DFT results

Crystal & Space group & System & Method & Remark & Result \\
\hline
AlO* dissociation to Al* and O* on the Mo(111) surface & - & - & r2SCAN+rVV10//rev-vdW-DF2 & this method puts whole depositions too far uphill & reaction energy relative to isolated adsorbed species, without coadsorbate interactions 0.01 eV \\
an adlayer of CH3 on Co/Si-terminated CoSi2(110) & - & 1.21 nm² cell & RPBE//rev-vdW-DF2 & not checked against measurements; the surface itself rearranges; at best metastable in rev-vdW-DF2; a forced packing, past saturation & ΔE_ads per adsorbate (mean, 14.0 nm^-2, negative = exothermic) -0.42 eV \\
amorphous oxide with a metal composition of In:Ga:Zn = 10:1:1 & - & O atom (bonded to 4 In; 3.57 Å from the defect) at an O vacancy holding one H (charge +1; as H on metal; the missing O was bonded to 3 In; nearest metals In at 2.1 Å, In at 2.3 Å, In at 2.4 Å, In at 2.9 Å and Zn at 3.2 Å) & r²SCAN & not checked against measurements; a learned potential made the glass; without the cell's charged background, about 0.2 eV higher per unit of positive charge; with the core hole its sign may differ & initial-state O 1s core-level binding energy shift relative to the O average in the defect-free film 0.40 eV; initial-state O 1s core-level binding energy shift relative to the same atom in the defect-free structure 0.13 eV \\
bare Cu(111) vs. a-SiO2 (4.1 OH/nm²) & - & initial uptake of tetrakis(dimethylamido)hafnium after the inhibitor butylphosphonic acid (100 Pa; a full layer wherever it stays), precursor pressure at the surface 10 Pa & transition-state theory on rev-vdW-DF2//r2SCAN+rVV10 (no better than guessing on published processes) & this method missed its lab check on sticking probabilities; first steps on ideal surfaces, not a film's selectivity; one patch of a glass that a learned potential made; the slab has a lower form; this approach missed its lab check on selectivity; uptake on Cu(111) may be too low; uptake on SiO2 is rough & lg of the substrate-to-substrate uptake rate ratio, Cu(111) divided by SiO2, T = 150 °C -31.4; lg of the substrate-to-substrate uptake rate ratio, Cu(111) divided by SiO2, T = 250 °C -25.5; lg of the substrate-to-substrate uptake rate ratio, Cu(111) divided by SiO2, T = 350 °C -21.5 \\
rutile magnesium fluoride & No. 136 & O at an interstitial site & HSE06 & the guest may have taken a host atom's site & d_min(O–Mg), q = -2 1.88 angstrom \\
second intermediate in the aqueous cleavage of the Si-O bond of Si((CH2)3NH2)(OH)2-OSiH3 (a cluster model of a low-k film or a silane's monolayer) by HF with H3O⁺ & - & 3 further explicit waters, etchant at 1 mol/L, its parts already together, associative path; at this point: adduct & B3LYP-D4/C-PCM & - & length of the Si–O bond to the leaving group 2.101 angstrom; interatomic distance between Si and F in the new bond 1.686 angstrom; angle between the newly bound group and the leaving group at the reaction center 173 ° \\
a regular Al-O bond near the interface of amorphous Al2O3 on amorphous InGaZn4O7 & - & 2.9 Å into the amorphous Al2O3 from interface 1, total charge 0, reaction: Al-O + H2O → Al-OH + H-O & RPBE + transition-state theory with a kT/h prefactor & one path at one site in one model; the bonds that change differ from those named; more than one step, with one saddle converged; not checked against measurements & base-10 logarithm of the zero-point-corrected forward rate in s⁻¹ at 125 °C -1.4; base-10 logarithm of the zero-point-corrected forward rate in s⁻¹ at 400 °C 4.7; common logarithm of the zero-point-corrected back-reaction rate in s⁻¹ at 125 °C 6.0; common logarithm of the zero-point-corrected back-reaction rate in s⁻¹ at 400 °C 9.0 \\
amorphous Al2O3 surface with an OH density of 7.2 nm⁻² & - & reaction O-[C3H7Cl2Si]* + MoO2Cl2 → O-MoOCl2(O[C3H7Cl2Si])* at a full inhibitor layer of trichloro(propyl)silane (bound by Si(nPr)Cl3 + H* → SiC3H7Cl2* + HCl; 2.7 per nm²), 1.11 nm² supercell, gas pressure 10 Pa & transition-state theory on optB88-vdW//r2SCAN+rVV10 & not checked against measurements; an unconfirmed saddle; one patch of a glass that a learned potential made; the slab has a lower form; with estimated vibrations & lg(k/s⁻¹) for the reaction starting from the adsorbed state, 400 °C 3.4 \\
dipolar dissociation (DD) channel e⁻ + TiF3(NH3) → F⁻ + [TiF2(NH3)]⁺ + e⁻ (gas phase) & - & - & PBE0-D3(BJ)//ωB97X-D3(BJ) & not checked against measurements & reaction threshold energy from thermochemistry at 0 K 9.20 eV \\
cyclo[C(C(C)(CH3))CHCHC(CH2)CHCH]* → cyclo[C(C(C)(CH3))CHCC(CH2)CHCH]* + H* on Ru(0001) & - & - & r2SCAN+rVV10//rev-vdW-DF2 & not checked against measurements & reaction energy relative to isolated adsorbed species, without coadsorbate interactions 0.27 eV \\
product complex of the gas-phase reaction WF6 + Si(OOH)(OSiH3)3 → W(OOSi(OSiH3)3)F5 + HF & - & singlet; second reactant: a molecular model of a hydroperoxide; surface modeled: silica & ωB97X-D3(BJ) & - & d(W–F) for the bond broken by the reaction 3.98 angstrom; MBO of the W–F bond that breaks in the reaction 0.03; d(H–O) for the bond broken by the reaction 3.32 angstrom; MBO of the H–O bond that breaks in the reaction 0.00; tungsten–oxygen distance for the bond that the reaction forms 1.94 angstrom; Mayer bond order for the tungsten–oxygen bond established in the course of the reaction 0.98 \\
the reaction cyclo[CH(Si)CHCHCHCH]* → (Cp)* + Si* on Si-terminated Mo3Si(110) & - & - & r2SCAN+rVV10//rev-vdW-DF2 & the same calculation in rev-vdW-DF2 missed its lab check & Ea from the adsorbed reactant 0.25 eV \\
LaPd3S4 & Pm-3n & r2SCAN structure & HSE06 + Boltzmann transport with a constant relaxation time & the same calculation in r2SCAN missed its lab check on Hall coefficients for a constant mean free path; the mean Hall coefficient's sign depends on the scattering that is assumed & 295 K ordinary Hall coeff. (low field, − for electrons, + for holes) -4.77 ×10⁻¹⁰ m³/C \\
intermediate in the gas-phase oxidative addition of Si2H6 to Co(CO)2(NO) to give Co(SiH3)2(CO)2(NO) & - & in the singlet state, with the new bonds and those yet to be cleaved & PBE0-D3(BJ)//ωB97X-D3(BJ) & not checked against measurements; spin-contaminated & H − H(separated reactants) at 298 K -59.9 kJ/mol \\
antipolar orthorhombic (Pbca) ZrO2 with Ti on 6.25% of the cation sites & - & clamped to the polar phase's (001) plane at -3% biaxial strain, in its own lowest orientation, one quasi-random Zr30Ti2O64 cell & r2SCAN+rVV10 & - & effective coordination of Ti atoms 6.4; d_mean(Ti), bond length 2.039 angstrom; effective coordination of Zr atoms 6.8; d_mean(Zr), bond length 2.141 angstrom; effective coordination of O atoms 3.4; d_mean(O), bond length 2.130 angstrom \\
AlN with an amorphous structure & - & one Ar atom, lowest-energy site in one cell, centered 2.19 Å from the nearest atom of the pristine glass, shortest contact Ar–N 2.46 Å & r2SCAN+rVV10 & not checked against measurements; a learned potential made the glass & solution energy (relative to the free gas, negative if bound) 3.35 eV; ZPE correction to the solution energy 0.04 eV \\